ωB97M-V//ωB97X-D3(BJ) run on the gas-phase dissociative ionization e⁻ + SnCl4(PH3) → SnCl4 + PH3⁺ + 2 e⁻ (remark: not checked against measurements) finished: thermochemical onset at 0 K = 9.90 eV